Calculated properties

Compound & Symmetry & Case & Method & Remark & Result \\
\hline
TiTaN2 & I41/amd & Au migration by the vacancy mechanism, an ordered alloy, on N's site, paired with a vacancy of N & optB86b-vdW on r2SCAN geometries & the same calculation in r2SCAN missed its lab check; diffusion in real samples may be far faster & activation energy of diffusion with equilibrium vacancies, referenced to N₂ 4.77 eV \\
NbC & Fm-3m & vacancy-mediated migration of In, substitutional on the Nb site, paired with a Nb vacancy, chemical potentials limited by the elemental phases or spontaneous vacancy formation, competing compounds neglected & optB86b-vdW on r2SCAN geometries & the same calculation in r2SCAN missed its lab check; an upper bound; diffusion in real samples may be far faster & Nb-rich activation energy for diffusion via equilibrium vacancies 7.42 eV; C-rich activation energy for diffusion via equilibrium vacancies 7.29 eV \\
HfN & Fm-3m & vacancy-mediated migration of La, substitutional on the Hf site, paired with a Hf vacancy, chemical potentials limited by the elemental phases or spontaneous vacancy formation, competing compounds neglected & RPBE on r2SCAN geometries & the same calculation in r2SCAN missed its lab check; diffusion in real samples may be far faster & Hf-rich activation energy for diffusion via equilibrium vacancies 4.89 eV; N-rich activation energy for diffusion via equilibrium vacancies 4.12 eV \\
Nb & Im-3m & vacancy-mediated migration of Hf, occupying the Nb lattice site, associated with a missing Nb atom & PBEsol on r2SCAN geometries & the same calculation in r2SCAN missed its lab check on differences between solutes & Q with thermal equilibrium vacancies 3.15 eV; extrinsic diffusion activation energy (fixed vacancy concentration) 0.29 eV \\
NbSi₂ & P6₂22 & Si vacancy migration, self-diffusion, μ limits set by elemental reference phases or by vacancy formation energy reaching zero, no competing compounds included & DFT-r2SCAN & this method missed its lab check; diffusion in real samples may be far faster & Nb-rich activation energy for diffusion via equilibrium vacancies 2.28 eV; Si-rich activation energy for diffusion via equilibrium vacancies 3.09 eV \\
Ta2C & P-3m1 & V migration by the vacancy mechanism, on Ta's site, paired with a vacancy of Ta, rich limits set by the pure elements or spontaneous vacancies, ignoring other compounds & PBEsol on r2SCAN geometries & the same calculation in r2SCAN missed its lab check; diffusion in real samples may be far faster & Ta-rich activation energy for diffusion via equilibrium vacancies 8.84 eV; C-rich activation energy for diffusion via equilibrium vacancies 7.84 eV \\
Ni₂Al₃ & P-3m1 & vacancy-mediated migration of Cu, substitutional on the Ni site, paired with a Ni vacancy, chemical potentials limited by the elemental phases or spontaneous vacancy formation, competing compounds neglected & RPBE on r2SCAN geometries & the same calculation in r2SCAN missed its lab check; diffusion in real samples may be far faster & Ni-rich activation energy for diffusion via equilibrium vacancies 4.43 eV; Al-rich activation energy for diffusion via equilibrium vacancies 2.94 eV \\
Au & Fm-3m & vacancy-mediated migration of Si, occupying the Au lattice site, associated with a missing Au atom & PBEsol on r2SCAN geometries & the same calculation in r2SCAN missed its lab check on differences between solutes & Q with thermal equilibrium vacancies 0.70 eV; extrinsic diffusion activation energy (fixed vacancy concentration) 0.05 eV \\
NbN & P-6m2 & vacancy-mediated migration of Ga, substitutional on the N site, paired with a N vacancy, chemical potentials limited by the elemental phases or spontaneous vacancy formation, competing compounds neglected & PBEsol on r2SCAN geometries & the same calculation in r2SCAN missed its lab check; diffusion in real samples may be far faster & Nb-rich activation energy for diffusion via equilibrium vacancies 4.62 eV; N-rich activation energy for diffusion via equilibrium vacancies 7.28 eV \\
RuSi & Pm-3m & vacancy-mediated migration of Y, substitutional on the Si site, paired with a Si vacancy, chemical potentials limited by the elemental phases or spontaneous vacancy formation, competing compounds neglected & DFT-r2SCAN & this method missed its lab check; diffusion in real samples may be far faster & Ru-rich activation energy for diffusion via equilibrium vacancies 2.66 eV; Si-rich activation energy for diffusion via equilibrium vacancies 2.93 eV \\
Nb₄N₃ & I4/mmm & vacancy-mediated migration of Ga, substitutional on the Nb site, paired with a Nb vacancy, chemical potentials limited by the elemental phases or spontaneous vacancy formation, competing compounds neglected & DFT-r2SCAN & this method missed its lab check; diffusion in real samples may be far faster & Nb-rich activation energy for diffusion via equilibrium vacancies 4.93 eV; N-rich activation energy for diffusion via equilibrium vacancies 3.30 eV \\
RuAl & Pm-3m & Be migration by the vacancy mechanism, on Ru's site, paired with a vacancy of Ru, rich limits set by the pure elements or spontaneous vacancies, ignoring other compounds & optB86b-vdW on r2SCAN geometries & the same calculation in r2SCAN missed its lab check; an upper bound; diffusion in real samples may be far faster & Ru-rich activation energy for diffusion via equilibrium vacancies 3.72 eV; Al-rich activation energy for diffusion via equilibrium vacancies 2.47 eV \\
TiSi₂ & Cmcm & vacancy-mediated migration of Fe, substituting for Ti, with an Ti vacancy partner, cell setting a < c < b, rich conditions bounded by the elemental phases or by spontaneous vacancy formation, other compounds neglected & RPBE on r2SCAN geometries & the same calculation in r2SCAN missed its lab check; an upper bound; diffusion in real samples may be far faster & Ti-rich activation energy for diffusion via equilibrium vacancies 5.99 eV; Si-rich activation energy for diffusion via equilibrium vacancies 4.62 eV \\
TaSi2 & P6222 & Re migration by the vacancy mechanism, on Ta's site, paired with a vacancy of Ta, rich limits set by the pure elements or spontaneous vacancies, ignoring other compounds & RPBE on r2SCAN geometries & the same calculation in r2SCAN missed its lab check; an upper bound; diffusion in real samples may be far faster & Ta-rich activation energy for diffusion via equilibrium vacancies 8.20 eV; Si-rich activation energy for diffusion via equilibrium vacancies 6.87 eV \\
W & Im-3m & vacancy-mediated migration of Bi, occupying the W lattice site, associated with a missing W atom & optB86b-vdW on r2SCAN geometries & the same calculation in r2SCAN missed its lab check on differences between solutes & Q with thermal equilibrium vacancies 4.42 eV; extrinsic diffusion activation energy (fixed vacancy concentration) 1.15 eV \\
NiSi & Pnma & Sc migration by the vacancy mechanism, on Ni's site, paired with a vacancy of Ni, axes b < a < c, rich limits set by the pure elements or spontaneous vacancies, ignoring other compounds & optB86b-vdW on r2SCAN geometries & the same calculation in r2SCAN missed its lab check; an upper bound; diffusion in real samples may be far faster & Ni-rich activation energy for diffusion via equilibrium vacancies 3.37 eV; Si-rich activation energy for diffusion via equilibrium vacancies 2.39 eV \\
Ti & P6₃/mmc & vacancy-mediated migration of Os, occupying the Ti lattice site, associated with a missing Ti atom & DFT-r2SCAN & this method missed its lab check on differences between solutes; a lower path may be missing & Q with thermal equilibrium vacancies 2.99 eV; extrinsic diffusion activation energy (fixed vacancy concentration) 0.65 eV \\
RhSi & Pnma & vacancy-mediated migration of Na, at a Si lattice site with a paired Si vacancy, cell axes ordered b < a < c, rich limits bounded by the pure elements or by spontaneously forming vacancies, no competing compounds included & optB86b-vdW on r2SCAN geometries & the same calculation in r2SCAN missed its lab check; diffusion in real samples may be far faster & Rh-rich activation energy for diffusion via equilibrium vacancies 2.14 eV; Si-rich activation energy for diffusion via equilibrium vacancies 3.70 eV \\
Mo₃Si & Pm-3n & vacancy-mediated migration of Ta, substitutional on the Mo site, paired with a Mo vacancy, chemical potentials limited by the elemental phases or spontaneous vacancy formation, competing compounds neglected & RPBE on r2SCAN geometries & the same calculation in r2SCAN missed its lab check; an upper bound; diffusion in real samples may be far faster & Mo-rich activation energy for diffusion via equilibrium vacancies 5.04 eV; Si-rich activation energy for diffusion via equilibrium vacancies 4.63 eV \\
Al₃Sc & Pm-3m & vacancy-mediated migration of Ca, substitutional on the Al site, paired with an Al vacancy, chemical potentials limited by the elemental phases or spontaneous vacancy formation, competing compounds neglected & DFT-r2SCAN & this method missed its lab check; diffusion in real samples may be far faster & Al-rich activation energy for diffusion via equilibrium vacancies 2.51 eV; Sc-rich activation energy for diffusion via equilibrium vacancies 1.86 eV \\
Ru₂Al₃ & I4/mmm & vacancy-mediated migration of Sn, substitutional on the Al site, paired with an Al vacancy, chemical potentials limited by the elemental phases or spontaneous vacancy formation, competing compounds neglected & PBEsol on r2SCAN geometries & the same calculation in r2SCAN missed its lab check; an upper bound; diffusion in real samples may be far faster & Ru-rich activation energy for diffusion via equilibrium vacancies 3.12 eV; Al-rich activation energy for diffusion via equilibrium vacancies 4.24 eV \\
Os & P6₃/mmc & vacancy-mediated migration of Ca, occupying the Os lattice site, associated with a missing Os atom & DFT-r2SCAN & this method missed its lab check on differences between solutes & Q with thermal equilibrium vacancies 5.45 eV; extrinsic diffusion activation energy (fixed vacancy concentration) 2.18 eV \\
Ti₃SiC₂ & P6₃/mmc & vacancy-mediated migration of Y, occupying the Si lattice site, associated with a missing Si atom & PBEsol on r2SCAN geometries & the same calculation in r2SCAN missed its lab check; diffusion in real samples may be far faster & activation energy of diffusion with equilibrium vacancies, referenced to bulk Si 3.49 eV \\
Ni3Si & Pm-3m & Ge migration by the vacancy mechanism, starting from Ge on Ni's site and a vacancy of Ni, whose lowest pair has Ge moved to Si's site, rich limits set by the pure elements or spontaneous vacancies, ignoring other compounds & PBEsol on r2SCAN geometries & the same calculation in r2SCAN missed its lab check; an upper bound; diffusion in real samples may be far faster & Ni-rich activation energy for diffusion via equilibrium vacancies 2.49 eV; Si-rich activation energy for diffusion via equilibrium vacancies 1.78 eV \\